Simulation summary

r2SCAN gives an O atom (bonded to 2 In and 1 Ga; 3.46 Å from the defect) at an O vacancy (charge 0; the missing O was bonded to 2 In and 1 Zn; nearest metals In at 1.8 Å, Zn at 2.1 Å, In at 2.5 Å, Ga at 3.1 Å and Ga at 3.6 Å) in amorphous InGaZnO4 with a low mass density of 5.24 g cm⁻³ (remark: such values missed their lab check; a learned potential made the glass) a quadrupole coupling C_Q of ¹⁷O of 5.05 MHz and a field-gradient asymmetry η of 0.73.